In3AlSb2Te6 [C2/m] was studied in GAM (remark: doubtful: it relaxed to a cell whose proportions differ from the given one's by over 8%), where its enthalpy of mixing ΔH_mix from the R-3m end members InSbTe2 and InAlTe2 equals 5.961 meV atom⁻¹.